First-principles data

At the WC level, Cu2Al3 (space group P-3m1) shows a density of states N(E) averaged over approximately EF ± 0.2 eV of 0.247 states/eV per atom.

At the DFT (PBEsol) level, trigonal AgNi (space group P-3m1, no. 164) (at the lattice parameters of RuNi) (remark: doubtful) shows a net magnetic moment μ of 0.23 μB/atom.